Computed values

non-crystalline In-Ga oxide of metal composition In:Ga = 1:1, O atom (of a hydroxyl; neighbours Ga at 1.87 Å (which has 4 O), In at 2.16 Å (5 O); H at 0.996 Å; 1.0 Å from the defect) at interstitial H (charge +1; as a hydroxyl; nearest metals Ga at 2.3 Å, Ga at 2.5 Å, In at 2.7 Å, In at 2.8 Å and Ga at 3.3 Å), broadening = 1 eV, energy calibrated to expt. ZnO peak; r2SCAN with a full core hole (remark: such values missed their lab check; a learned potential made the glass; includes a lasting rearrangement of the glass); E_onset (O K-edge, σ = 0.25 Mb) 533.48 eV; O K-edge XAS intensity-weighted average energy (IWAE, 528–548 eV) 539.63 eV; O K-edge XAS peak position (1st of 2 peaks) 540.1 eV; O K-edge XAS peak position (peak 2 of 2) 544.6 eV
amorphous In-Ga-Zn oxide (In:Ga:Zn = 1:2:1), O atom (bonded to 1 In, 1 Ga and 1 Zn at 1.81 to 2.10 Å), defect-free, quenched sample 8; r2SCAN with semicore states (remark: such values missed their lab check; a learned potential made the glass; the sign means little, as η is near 1); ¹⁷O QCC (C_Q) 3.25 MHz
hydroxylated monoclinic ZrO2(-111), with 4.5 bridging OH per nm², surface O atom (bonded to 3 Zr, and to Hf of the adsorbate; 0.8 Å below the adsorbate-free surface's top heavy atom) beside intact adsorbed Hf(NMe2)4, coverage 0.75 per nm²; r2SCAN+rVV10 (remark: a bond of the surface opens); shortest O–Zr bond length 2.20 Å; largest bond length d(O–Zr) 2.30 Å; d(O–Hf_ads) 2.23 Å
bare TiN(100) surface, surface Ti atom (bonded to 5 N, and to O of the adsorbate; 0.1 Å below the adsorbate-free surface's top heavy atom; one of 2 alike) beside intact adsorbed RuCpEt(CO)2, surface concentration Γ = 0.86 nm⁻²; r2SCAN+rVV10; shortest Ti–N bond length 2.09 Å; largest bond length d(Ti–N) 2.15 Å; d(Ti–O_ads) 2.13 Å
Si(111):Cl with a single Cl on every topmost Si atom, surface Si atom (bonded to 2 Cl, and to 2 F of the adsorbate; 2.4 Å above the adsorbate-free surface's top heavy atom) beside reacted ClF3 (split into Cl (on Si), 2 × F (on Si) and Cl2FSi (with Cl2Si from the slab, with no bond to the surface)), surface concentration Γ = 0.87 nm⁻²; r2SCAN on r2SCAN+rVV10 geometries (remark: other products may be lower); Bader atomic charge q(Si) in the electronic ground state 3.11 e; Bader charge on core-ionised Si, counting the hole's positive charge 3.00 e
alpha-Al₂O₃ (R3̄c, rhombohedral), Ruᵢ center, charge +1, spin 1/2, about Ci symmetry, nucleus: Al with 6 O at 1.84 to 2.05 Å, 2.84 Å from the atom with the most spin, mean of 2 alike; DD-PBE0 on HSE06 geometries (remark: the isotropic part lacks core polarization); isotropic ²⁷Al HFCC -3.20 MHz; axial part b of the aluminum-27 hyperfine interaction (A∥ = A_iso + 2b) 0.69 MHz
orthorhombic titanium silicide (TiSi₂) (Cmcm, orthorhombic), Rh_{Si} center, lowest-energy inequivalent site; PBEsol on r2SCAN geometries (remark: not checked against measurements); dissolution energy of Rh with elemental bulk Rh and Si as reference states -0.61 eV
amorphous phase of In-Ga-Zn-O with 1:4:1 cation stoichiometry, Ga atom (bonded to 4 O; 2.84 Å from the defect) at an O vacancy (charge +2; the missing O was bonded to 2 Ga and 2 Zn; nearest metals Ga at 2.0 Å, Zn at 2.4 Å, Ga at 2.8 Å, Zn at 2.9 Å and Zn at 3.3 Å); r2SCAN (remark: not checked against measurements; a learned potential made the glass; without the cell's charged background, about 0.2 eV higher per unit of positive charge; with the core hole its sign may differ); Ga 1s XPS binding energy shift (initial-state approximation) referenced to the mean of all Ga sites in the defect-free film 0.47 eV; initial-state ΔBE(Ga 1s) vs. the same atom without the defect 0.14 eV